Calculated properties

When AgInI2 (space group I4/mcm, no. 140) (+1% biaxial strain in the (110) plane) is calculated with HSE06@PBE, the calculated Eg is 1.4 eV.

When ordered MoSe0.75S1.25 (space group Cm, no. 8) is calculated with r2SCAN+D3(BJ), the average volume per atom is 19 A^3/atom.

We ran DFT-PBE on InBAsP (space group Pmn21, no. 31) (remark: doubtful: the gap is so narrow that the bands may be inverted) and found that its directionally averaged hole effective mass (harmonic mean) is 0.202 m_e.

We ran DFT-r2SCAN on GeSiC (space group P3m1, no. 156) and found that its average volume per atom is 16 A^3/atom.